A self-supporting film (orientation (110), thickness 2.29 nm) of rhodium (Rh) [Fm3̄m] (17-atomic-layer film with current flowing along [11̄0] at 300 K) was studied in PBEsol + non-self-consistent spin-orbit coupling on rescaled r2SCAN geometries (remark: not checked against measurements; functionals differ widely on its moments), where its ballistic Landauer conductance per width equals 48.2 G₀/nm, its ballistic conductance per unit area equals 1.64 ×10¹⁵ S/m², its ballistic conductance per area normalized to the bulk value equals 0.720 and its ratio of electrical conductivity to that of the bulk for a common constant relaxation time equals 0.547.

the removal of one hydrogen atom from an isolated RuH₂(CO)₄ molecule to leave RuH(CO)₄ was studied in r2SCAN-D4//ωB97X-D3(BJ) (remark: not checked against measurements), where its BDE at 0 K equals 2.96 eV.

Within scalar-relativistic LDA, a two-atom system of uncharged K and Pb in free space (pair energy minus the sum of the isolated-atom energies, lowest state found) (remark: not checked against measurements; lacks spin-orbit coupling, which matters here) is found to have an interatomic potential at 1.6 Å of 19.47 eV, an interatomic potential at 1.8 Å of 9.264 eV, an interatomic potential at 2 Å of 4.258 eV, an interatomic potential at 2.2 Å of 1.742 eV, an interatomic potential at 2.4 Å of 0.116 eV and an interatomic potential at 2.6 Å of -0.773 eV.

Within RPBE//rev-vdW-DF2, N₂(a) → 2 N(a) over Ir(211) predosed with F to 11.0 atoms/nm² (A = 1.09 nm²) (remark: not checked against measurements; the layer rearranges into a higher form than its reference, and a lower one may exist) is found to have an energy change of the surface reaction, each species adsorbed on its own of 1.99 eV.

Within LDA, Ge-alloyed anatase TiO₂ with 3 Ge on the Ti sublattice per 8 formula units (one special quasirandom structure, stress-free, space group P2, axes of the ideal anatase cell ordered a ≤ b) (remark: the same calculation in r2SCAN+rVV10 missed its lab check) is found to have a soft TO mode frequency for E ∥ a of 291 cm^-1, a soft-mode frequency along the b axis of 291 cm^-1, a frequency of the soft mode polarized along c of 325 cm^-1, a fraction of the a-axis ionic permittivity due to the soft mode of 0.22, a ratio of the soft-mode dielectric strength to the ionic permittivity along b of 0.22 and a fractional soft-mode contribution to ε_ion along c of 0.16.

the gas-phase dissociative electron attachment e⁻ + thiophene → C4H3S⁻ (SMILES [c]1ccsc1) + H was studied in ωB97M-V//ωB97X-D3(BJ) (remark: not checked against measurements), where its 0 K thermochemical threshold energy equals 3.41 eV.

The reaction PH3(g) → PH2* + H* (dissociative adsorption; PH2 goes to the Si atom and H to the Ge atom) at two bonded surface atoms (bare Si and bare Ge) on H/Si(110) surface, H-covered everywhere but the reaction site (surface supercell of 1.25 nm²) was studied in HSE06-D3(BJ)//r2SCAN+rVV10 with a ωB97M-V cluster correction (remark: r2SCAN+rVV10 missed its lab check on barriers), where its energy barrier measured from the adsorbed state equals 1.03 eV, its ΔE_TS with reactants at infinite separation as reference equals -0.06 eV and its reverse barrier equals 2.00 eV.

Within r2SCAN with HSE06 band edges, Ru on Ti's site in tetragonal PbTiO3 [P4mm] (remark: less sure for a partly filled d or f shell; the host's gap is unsure) is found to have a (+/0) donor level above the valence band of 1.33 eV and a (+/0) donor level below the conduction band of 1.73 eV.

Within transition-state theory on r2SCAN+rVV10, the reaction Hhfac → hfac* + H* (by O-H scission; Hhfac = hexafluoroacetylacetone (enol)) on a-HfO₂ (6.7 OH/nm²) (10 Pa gas pressure, 1.19 nm² cell) (remark: this method missed its lab check on sticking probabilities; no saddle was found; one patch of a glass that a learned potential made; the product can fall back, so it assumes a further step that takes 1 s) is found to have a log10 of the site-normalized net reaction rate in s⁻¹ at 150 °C, with competing channels neglected of 4.2, a log10 of the site-normalized net reaction rate in s⁻¹ at 250 °C, with competing channels neglected of 2.0, a log10 of the site-normalized net reaction rate in s⁻¹ at 350 °C, with competing channels neglected of -0.6 and a log10 of the site-normalized net reaction rate in s⁻¹ at 450 °C, with competing channels neglected of -2.5.

An In atom (bonded to 5 O at 2.12 to 2.21 Å) in amorphous oxide of In and Zn in the atomic ratio 2:1 (sample 2, generated by quenching, no defect introduced) was studied in LAK on r2SCAN geometries (remark: such values missed their lab check, which had only other elements; a learned potential made the glass), where its QCC C_Q for In-115 equals 263 MHz.

wurtzite AlN with Gd on 33.3% of the cation sites ((0001) film at +3% biaxial strain, one quasi-random Al32Gd16N48 cell, uniform polarization reversal through the layered hexagonal structure) was studied in r2SCAN, where its ½ΔP on switching, c-axis component equals 92.8 μC cm⁻².

An In atom (bonded to 5 O at 2.09 to 2.25 Å) in InGaZnO₄ in the amorphous state (sample 2, generated by quenching, no defect introduced) was studied in r2SCAN with semicore states (remark: such values missed their lab check, which had only other elements; a learned potential made the glass), where its QCC C_Q for In-115 equals 338 MHz.

Within PBEsol ΔSCF on r2SCAN+rVV10 geometries, a surface Al atom (bonded to 4 O; 2.7 Å below the surface's top heavy atom) of amorphous Al₂O₃ surface at a coverage of 7.2 F atoms per nm² (remark: its lab check passed, but had no case like this; one small patch, and a learned potential made the glass; the surface is metastable, as it has a lower form) is found to have an Al 2p3/2 CLS relative to the substrate component of 0.36 eV.

Within r2SCAN, a Zn atom (bonded to 4 O; 2.68 Å from the defect) at an O vacancy (charge +2; the missing O was bonded to 1 In, 1 Ga and 2 Zn; nearest metals Zn at 1.9 Å, Ga at 2.0 Å, In at 2.0 Å, Zn at 2.7 Å and Zn at 3.7 Å) in amorphous InGaZnO_x (In/Ga/Zn molar ratio 2/1/1) (remark: not checked against measurements; a learned potential made the glass; includes a lasting rearrangement of the glass; without the cell's charged background, about 0.2 eV higher per unit of positive charge; with the core hole its sign may differ) is found to have a Zn 1s binding energy shift in the initial-state approximation, relative to the Zn mean in the pristine film of 0.39 eV and a change in the atom's initial-state Zn 1s binding energy on introducing the defect of 0.28 eV.

wurtzite Al₀.₆₇Sc₀.₃₃N with 12.5% La on the cation sublattice (relaxed lattice parameters and positions (zero stress), one Al₂₆Sc₁₆La₆N₄₈ SQS, no configurational averaging) was studied in LDA, where its ε_⊥^S (static, E ⊥ c) equals 12.54 and its c-axis static dielectric constant, strain-clamped equals 16.67.

Ti-doped rocksalt GaN with Ti on 18.8% of cation sites and charge-compensating cation vacancies on 6.25% (relaxed lattice parameters and positions (zero stress), one Ga₃₆Ti₉N₄₈ SQS, no configurational averaging) was studied in r2SCAN+rVV10, where its ECN(Ga) equals 5.7, its average length of bonds to Ga equals 2.090 angstrom, its ECN(Ti) equals 5.4, its average length of bonds to Ti equals 2.056 angstrom, its ECN(N) equals 5.4 and its average length of bonds to N equals 2.086 angstrom.

GeH₄ adsorbed on germanium (100)-(2×1) terminated with one Cl per dimer atom (coverage 0.78 × 10¹⁴ cm⁻², molecular state) was studied in r2SCAN+rVV10, where its surface distortion energy equals 0.00 eV, its molecular deformation energy on adsorption equals 0.00 eV, its interaction term of the adsorption energy, with adsorbate and surface in their deformed geometries equals -0.14 eV, its non-local van der Waals contribution to the adsorption energy equals -0.10 eV, its ZPE change on adsorption equals 0.02 eV and its highest-frequency harmonic mode of the adsorbate equals 2180 cm^-1.

*Si₃H₈ → *SiH₃SiH₂SiH₂ + *H on Mo₃Si(110) (Si-terminated) was studied in RPBE//rev-vdW-DF2 (remark: not checked against measurements; an adsorbate has partly split), where its energy change of the surface reaction, each species adsorbed on its own equals -0.05 eV.

RhSn₂ intermetallic [Cmce] (relaxed using the r2SCAN functional, b the shortest axis and a the longest) was studied in PBEsol + Boltzmann transport with a constant mean free path (remark: the same calculation in r2SCAN missed its lab check; so anisotropic that a polycrystal's value can lie far from the mean), where its apparent charge-carrier density from the modulus of the mean Hall constant at 295 K equals 1.11 ×10²² cm⁻³ and its carrier Hall mobility normalised to a mean free path of 1 nm at 295 K equals 2.55 cm²/(V s).

Within PBEsol (partly with r2SCAN force constants) + T-matrix and Boltzmann transport, a sodium dopant on a gallium site (Na(Ga)) in monoclinic gallium oxide (1×10²⁰ defects per cm³ on octahedral gallium sites, each of charge -2, ignoring scattering by free electrons and holes) (remark: the same calculation in r2SCAN missed its lab check on dopants that give free carriers; the defect's scattering is probably a little low; the longest shear waves are probably too slow) is found to have an average phonon-defect relaxation rate 1/τ at 1 THz, force-constant change only of 0.39 ns⁻¹.

Within r2SCAN, polar orthorhombic (Pca21) ZrO2 with Be on 6.25% of the cation sites and compensating vacancies on 3.12% of the O sites (stress-free, one quasi-random Zr30Be2O62 cell, single domain, axis 1 the long one and 3 along the polarization as counted from fluorite) (remark: not checked against measurements) is found to have an elastic constant C44 of 71 GPa, an elastic constant C55 of 68 GPa and an elastic constant C66 of 99 GPa.

CH₃C(CH)(CH₃)NH₂ on the (111) surface of copper was studied in rev-vdW-DF2, where its sum of net atomic Bader charges over the adsorbate equals -0.35 e, its adsorption-induced work function change at a coverage of one adsorbate per 0.9 nm² equals -1.14 eV and its harmonic ν_max of the adsorbate equals 3405 cm^-1.

Within HSE06, HfO₂ (polar orthorhombic, Pca2_1) with Ce on 6.25% of cation sites, dopants filling adjacent cation planes in turn, the planes perpendicular to the orthorhombic c axis of the polar phase (Hf₃₀Ce₂O₆₄ cell at its equilibrium lattice parameters) (remark: not checked against measurements) is found to have an a lattice parameter of 5.265 angstrom, a unit-cell dimension along the b axis of 5.061 angstrom and a unit-cell parameter c of 5.087 angstrom.

CsCl-type ZnLa [Pm3̄m] (r2SCAN-relaxed structure) was studied in HSE06 + Boltzmann transport with a constant relaxation time (remark: the same calculation in r2SCAN missed its lab check on Hall coefficients for a constant mean free path; the lattice has imaginary phonons at 295 K in one or more functionals), where its weak-field ordinary Hall coefficient at 295 K equals -2.52 ×10⁻¹⁰ m³/C.

Within HSE06 on r2SCAN geometries, 4H-SiC (P63mc) with Sn on 6.25% of the Si sites (3.0×10²¹ cm⁻³) (periodic array of neutral dopants, site beside 4 C (hexagonal), at the undoped r2SCAN lattice, site symmetry 3m, no spin-orbit coupling) (remark: not checked against measurements) is found to have a calculated undoped host band gap of 3.137 eV.

The reaction N-H* + MoO2Cl2 → N-MoO2Cl* + HCl at a full inhibitor layer of acetylacetone (enol) (bound by Hacac + NH2* → C5H7O2* + NH3; 3.4 per nm²), less one molecule per cell, on amorphous Si3N4 with 4.3 NH2 and 4.3 NH per nm² (1.16 nm² cell) was studied in r2SCAN+rVV10 (remark: one patch of a glass that a learned potential made; the slab has a lower form), where its atoms-in-molecules (AIM) charge of the reacting N atom at the transition state equals -1.63 e, its atoms-in-molecules (AIM) charge of the reacting H atom at the transition state equals 0.43 e, its atoms-in-molecules (AIM) charge of the reacting Mo atom at the transition state equals 2.54 e and its atoms-in-molecules (AIM) charge of the reacting Cl atom at the transition state equals -0.60 e.

wurtzite Ga₀.₇₅Sc₀.₂₅N with 4.17% In on the cation sublattice (no applied stress, one quasirandom Ga₃₄Sc₁₂In₂N₄₈ supercell, lowest-energy route found for polarity inversion of 48 f.u., path unconstrained) was studied in r2SCAN+rVV10, where its saddle-point volume per cation site equals 24.76 Å3, its c/a ratio in the transition-state geometry equals 1.592 and its calculated band-gap energy (at the transition state) equals 2.31 eV.

*AlHF → *AlF + *H on RuAl(100) (Al-terminated) was studied in harmonic transition-state theory on rev-vdW-DF2 (remark: this method missed its lab check on barriers), where its log10 of the forward rate constant in s⁻¹ at 200 °C equals 5.0, its log10 of the forward rate constant in s⁻¹ at 300 °C equals 6.4, its log10 of the forward rate constant in s⁻¹ at 400 °C equals 7.4 and its log10 of the reverse rate constant in s⁻¹ at 300 °C, per site at unit coverages equals 10.9.

Within r2SCAN+rVV10//rev-vdW-DF2, the reaction MoBr4* + Si* → MoBr3* + SiBr* on Mo/Si-terminated tetragonal MoSi2(110) (remark: the same calculation in rev-vdW-DF2 missed its lab check) is found to have an activation energy relative to the separately adsorbed reactants of 1.11 eV.

a two-atom system of uncharged Zr and Au in free space (lowest-lying state found, classical elastic scattering, repulsive part of the interaction, vs. relative kinetic energy) was studied in scalar-relativistic r2SCAN (remark: not checked against measurements), where its momentum transfer cross-section σ_mt at a collision energy of 100 eV equals 5.14 Å², its momentum transfer cross-section σ_mt at a collision energy of 300 eV equals 3.40 Å², its momentum transfer cross-section σ_mt at a collision energy of 1000 eV equals 1.99 Å² and its momentum transfer cross-section σ_mt at a collision energy of 3000 eV equals 1.11 Å².

The reaction O-H* + Zr(NMe2)4 → O-Zr(NMe2)3* + HNMe2 (Zr(NMe2)4 = tetrakis(dimethylamido)zirconium) on methylated amorphous SiO2 (a model of SiOCH), with 2.8 Si-CH3 and 1.4 OH per nm² (1.45 nm² cell, gas at 10 Pa) was studied in transition-state theory on optB88-vdW//r2SCAN+rVV10 (remark: not checked against measurements; an upper limit; one patch of a glass that a learned potential made; the slab may have a lower form), where its k_B T² d ln k_des/dT for the gaseous product at 250 °C equals 0.66 eV and its log10(k_des/s⁻¹) of the gaseous product at 250 °C equals 11.2.

Within rev-vdW-DF2, the decomposition of surface-bound NH₂ to surface-bound NH and hydrogen adatom on Mo(110) is found to have a r(N···H) of the scissile bond in the transition structure of 1.27 angstrom, a rigid-slab imaginary frequency at the first-order saddle point, given as a positive number of 1040 cm^-1, a net Bader charge of the adsorbate at the transition state of -0.80 e and a ZPE correction to E_a,fwd of -0.20 eV.